Q: What does DFT-r2SCAN give for alpha-Hf (+1% biaxial strain in the (10-10) plane)?
A: The lowest zone-centre optic mode frequency (negative when imaginary) is 84.66 cm-1, the electron-phonon coupling parameter is 0.391 and the electron MFP at 300 K is 5.321 nm.
When unstrained Hf (P63/mmc) is measured, the electron–phonon coupling constant is 0.34 (empirical, from tunnelling, Tc and specific heat).

Task: estimate the rVV10 result for NaAcSbH (P$\bar{6}$m2) (-1% uniaxial strain along [0001]).
Answer: volume 24.0 A^3/atom